Compound & Space group & Functional & Result \\
\hline
LaRhPt & Imma, orthorhombic & r2SCAN meta-GGA & unscreened Drude plasma energy 3.83 eV; smallest eigenvalue of the unscreened plasma frequency tensor 3.72 eV; position of the lowest plasmon resonance 10.61 eV; plasmonic figure of merit −ε′/ε″ at 633 nm 0.30; solar absorptance of an opaque sample 40 %; T$_{lum}$ (film thickness 10 nm) 22 % \\
Zr$_{3}$Ru & Cmcm, orthorhombic & r2SCAN meta-GGA & unscreened Drude plasma energy 3.46 eV; smallest eigenvalue of the unscreened plasma frequency tensor 2.70 eV; position of the lowest plasmon resonance 13.43 eV; solar absorptance of an opaque sample 39 %; T$_{lum}$ (film thickness 10 nm) 20 %; width of the energy range where the principal components of Re ε differ in sign 0.00 eV \\
Y2PtGa8 & P4/mmm & r2SCAN meta-GGA & unscreened Drude plasma energy 5.34 eV; smallest eigenvalue of the unscreened plasma frequency tensor 3.71 eV; position of the lowest plasmon resonance 14.17 eV; plasmonic figure of merit −ε′/ε″ at 633 nm 0.30; solar absorptance of an opaque sample 32 %; T$_{lum}$ (film thickness 10 nm) 17 % \\
Mo$_{2}$AsP & Imm2, orthorhombic & r2SCAN meta-GGA & unscreened Drude plasma energy 4.18 eV; smallest eigenvalue of the unscreened plasma frequency tensor 3.85 eV; position of the lowest plasmon resonance 22.15 eV; solar absorptance of an opaque sample 49 %; T$_{lum}$ (film thickness 10 nm) 21 %; width of the energy range where the principal components of Re ε differ in sign 0.00 eV \\
BaRhGa$_{2}$ & Pmmn, orthorhombic & r2SCAN meta-GGA & unscreened Drude plasma energy 3.75 eV; smallest eigenvalue of the unscreened plasma frequency tensor 2.06 eV; position of the lowest plasmon resonance 11.46 eV; plasmonic figure of merit −ε′/ε″ at 633 nm 0.14; solar absorptance of an opaque sample 43 %; T$_{lum}$ (film thickness 10 nm) 37 % \\
TiNiP$_{2}$ & Pnma, orthorhombic & r2SCAN meta-GGA & unscreened Drude plasma energy 3.26 eV; smallest eigenvalue of the unscreened plasma frequency tensor 2.79 eV; position of the lowest plasmon resonance 21.52 eV; solar absorptance of an opaque sample 46 %; T$_{lum}$ (film thickness 10 nm) 26 %; width of the energy range where the principal components of Re ε differ in sign 0.00 eV \\
Sc$_{3}$NbO & Pm$\bar{3}$m, cubic & r2SCAN meta-GGA & unscreened Drude plasma energy 3.73 eV; position of the lowest plasmon resonance 8.60 eV; solar absorptance of an opaque sample 43 %; T$_{lum}$ (film thickness 10 nm) 23 %; mean interband ε″ (800–2500 nm) 26 \\
HfNiPtZn & I$\bar{4}$m2, tetragonal & r2SCAN meta-GGA & unscreened Drude plasma energy 2.44 eV; smallest eigenvalue of the unscreened plasma frequency tensor 1.89 eV; position of the lowest plasmon resonance 14.28 eV; solar absorptance of an opaque sample 44 %; T$_{lum}$ (film thickness 10 nm) 19 %; width of the energy range where the principal components of Re ε differ in sign 0.00 eV \\
Y6CSe5 & C2/m & r2SCAN meta-GGA & unscreened Drude plasma energy 3.76 eV; smallest eigenvalue of the unscreened plasma frequency tensor 3.57 eV; position of the lowest plasmon resonance 16.54 eV; plasmonic figure of merit −ε′/ε″ at 633 nm 0.03; solar absorptance of an opaque sample 56 %; T$_{lum}$ (film thickness 10 nm) 76 % \\
CaAg$_{4}$Au$_{8}$ & I4/mmm, tetragonal & r2SCAN meta-GGA & unscreened Drude plasma energy 5.51 eV; smallest eigenvalue of the unscreened plasma frequency tensor 5.46 eV; plasmonic figure of merit −ε′/ε″ at 633 nm 1.8; solar absorptance of an opaque sample 25 %; T$_{lum}$ (film thickness 10 nm) 45 %; width of the energy range where the principal components of Re ε differ in sign 0.00 eV \\
Ti2PdC & Cmcm & r2SCAN meta-GGA & unscreened Drude plasma energy 2.96 eV; smallest eigenvalue of the unscreened plasma frequency tensor 2.41 eV; position of the lowest plasmon resonance 11.99 eV; solar absorptance of an opaque sample 45 %; T$_{lum}$ (film thickness 10 nm) 25 %; width of the energy range where the principal components of Re ε differ in sign 0.00 eV \\
SrScRh$_{2}$ & P4/mmm, tetragonal & r2SCAN meta-GGA & unscreened Drude plasma energy 5.34 eV; smallest eigenvalue of the unscreened plasma frequency tensor 4.41 eV; position of the lowest plasmon resonance 10.46 eV; plasmonic figure of merit −ε′/ε″ at 633 nm 0.33; solar absorptance of an opaque sample 40 %; T$_{lum}$ (film thickness 10 nm) 40 % \\
BaPt2Zn3 & P6/mmm & r2SCAN meta-GGA & unscreened Drude plasma energy 5.55 eV; smallest eigenvalue of the unscreened plasma frequency tensor 4.32 eV; position of the lowest plasmon resonance 10.05 eV; plasmonic figure of merit −ε′/ε″ at 633 nm 1.0; solar absorptance of an opaque sample 34 %; T$_{lum}$ (film thickness 10 nm) 48 % \\
Y$_{3}$IrPd$_{2}$Sn$_{3}$ & P$\bar{6}$2m, hexagonal & r2SCAN meta-GGA & unscreened Drude plasma energy 3.41 eV; smallest eigenvalue of the unscreened plasma frequency tensor 2.99 eV; position of the lowest plasmon resonance 14.42 eV; solar absorptance of an opaque sample 52 %; T$_{lum}$ (film thickness 10 nm) 26 %; width of the energy range where the principal components of Re ε differ in sign 0.00 eV \\
La$_{2}$Cu$_{3}$In & Fmmm, orthorhombic & r2SCAN meta-GGA & unscreened Drude plasma energy 3.26 eV; smallest eigenvalue of the unscreened plasma frequency tensor 2.50 eV; position of the lowest plasmon resonance 11.61 eV; plasmonic figure of merit −ε′/ε″ at 633 nm 0.93; solar absorptance of an opaque sample 35 %; T$_{lum}$ (film thickness 10 nm) 43 % \\
YMgPt$_{6}$ & P4/mmm, tetragonal & r2SCAN meta-GGA & unscreened Drude plasma energy 4.93 eV; smallest eigenvalue of the unscreened plasma frequency tensor 4.47 eV; position of the lowest plasmon resonance 20.79 eV; solar absorptance of an opaque sample 38 %; T$_{lum}$ (film thickness 10 nm) 15 %; width of the energy range where the principal components of Re ε differ in sign 0.00 eV \\
V$_{4}$W$_{4}$Mo$_{3}$ & C2/m, monoclinic & r2SCAN meta-GGA & unscreened Drude plasma energy 6.07 eV; smallest eigenvalue of the unscreened plasma frequency tensor 5.51 eV; position of the lowest plasmon resonance 10.78 eV; plasmonic figure of merit −ε′/ε″ at 633 nm 0.05; solar absorptance of an opaque sample 35 %; T$_{lum}$ (film thickness 10 nm) 17 % \\
CaNiPdAl$_{5}$ & Imm2, orthorhombic & r2SCAN meta-GGA & unscreened Drude plasma energy 4.93 eV; smallest eigenvalue of the unscreened plasma frequency tensor 4.63 eV; position of the lowest plasmon resonance 14.84 eV; plasmonic figure of merit −ε′/ε″ at 633 nm 0.09; solar absorptance of an opaque sample 38 %; T$_{lum}$ (film thickness 10 nm) 23 % \\
ZrCoGe & P4/nmm, tetragonal & r2SCAN meta-GGA & unscreened Drude plasma energy 2.92 eV; smallest eigenvalue of the unscreened plasma frequency tensor 1.94 eV; position of the lowest plasmon resonance 17.27 eV; solar absorptance of an opaque sample 49 %; T$_{lum}$ (film thickness 10 nm) 29 %; width of the energy range where the principal components of Re ε differ in sign 0.00 eV \\
Zr$_{2}$TaC$_{2}$ & C2/c, monoclinic & r2SCAN meta-GGA & unscreened Drude plasma energy 3.70 eV; smallest eigenvalue of the unscreened plasma frequency tensor 3.01 eV; position of the lowest plasmon resonance 17.91 eV; solar absorptance of an opaque sample 50 %; T$_{lum}$ (film thickness 10 nm) 31 %; width of the energy range where the principal components of Re ε differ in sign 0.00 eV \\
Ni$_{2}$ZnGa & Fm$\bar{3}$m, cubic & r2SCAN meta-GGA & unscreened Drude plasma energy 7.02 eV; position of the lowest plasmon resonance 14.48 eV; plasmonic figure of merit −ε′/ε″ at 633 nm 0.47; solar absorptance of an opaque sample 38 %; T$_{lum}$ (film thickness 10 nm) 43 %; mean interband ε″ (800–2500 nm) 7.6 \\
Ag$_{6}$InAl & P4/mmm, tetragonal & r2SCAN meta-GGA & unscreened Drude plasma energy 8.21 eV; plasmonic figure of merit −ε′/ε″ at 633 nm 2.2; solar absorptance of an opaque sample 18 %; T$_{lum}$ (film thickness 10 nm) 37 %; width of the energy range where the principal components of Re ε differ in sign 0.00 eV; mean interband ε″ (800–2500 nm) 17 \\
NbWIr6 & P-6m2 & r2SCAN meta-GGA & unscreened Drude plasma energy 4.81 eV; smallest eigenvalue of the unscreened plasma frequency tensor 4.45 eV; position of the lowest plasmon resonance 13.62 eV; solar absorptance of an opaque sample 41 %; T$_{lum}$ (film thickness 10 nm) 11 %; width of the energy range where the principal components of Re ε differ in sign 0.00 eV \\
ZrNi6Al & P4/mmm & r2SCAN meta-GGA & unscreened Drude plasma energy 2.95 eV; smallest eigenvalue of the unscreened plasma frequency tensor 2.73 eV; position of the lowest plasmon resonance 16.09 eV; plasmonic figure of merit −ε′/ε″ at 633 nm 0.21; solar absorptance of an opaque sample 39 %; T$_{lum}$ (film thickness 10 nm) 16 % \\